HSE06 predicts that the vacancy-Be pair (Va_N–Be_Ga) in α-GaN (charge +1, spin 1/2, about C3v symmetry, nucleus: Ga with 4 N at 1.94 to 1.95 Å, 3.22 Å from the atom with the most spin) (remark: this charge is never the stable one) has an e²qQ/h for ⁶⁹Ga of -3.81 MHz, an EFG asymmetry parameter η of 0.00, a Voronoi spin population of the atom of 0.004 electrons, a local s-channel spin population (PAW-sphere projection) of 0.001 electrons and a Np↑ − Np↓ in the atom's PAW sphere of -0.001 electrons.
DD-PBE0 on HSE06 geometries predicts that an Ir atom occupying a Ga lattice site (Ir_Ga) in ZnGaInO4 (space group #10) (Ga and Zn ordered in rows, charge 0, spin 1, about Cs symmetry, nucleus: Ga with 5 O at 1.86 to 2.21 Å, 3.39 Å from the atom with the most spin, mean of 2 alike) has an e²qQ/h for ⁶⁹Ga of 13.6 MHz and a Voronoi spin population of the atom of 0.011 electrons.
PBEsol on HSE06 geometries predicts that the Zn-Cl pair (Zn_Ga–Cl_O) in monoclinic Ga2O3 (charge +1, spin 1/2, on the Ga site with 4 O at a mean 1.84 Å and the O site with 3 Ga at a mean 1.91 Å, about C1 symmetry, nucleus: Ga with 4 O at 1.82 to 1.90 Å, 1.9 Å from the atom with the most spin) has an e²qQ/h for ⁶⁹Ga of 24.2 MHz and a Voronoi spin population of the atom of -0.002 electrons.
HSE06 predicts that the Ga-B pair (Ga_Al–B_Al) in 2H-AlN (charge +1, spin 1/2, about C1 symmetry, nucleus: Ga with 4 N at 1.93 to 2.04 Å, part of the defect, 3.74 Å from the atom with the most spin) has an e²qQ/h for ⁶⁹Ga of 16.4 MHz, an EFG asymmetry parameter η of 0.50 and a Voronoi spin population of the atom of 0.000 electrons.
r2SCAN on HSE06 geometries predicts that the vacancy-Ga pair (Va_O–Ga_Al) in alpha-Al2O3 (space group #167) (charge -1, spin 1/2, about C1 symmetry, nucleus: Ga with 3 O at 1.99 to 2.21 Å, part of the defect and with the most spin) has an e²qQ/h for ⁶⁹Ga of 60.0 MHz and a Voronoi spin population of the atom of 0.289 electrons.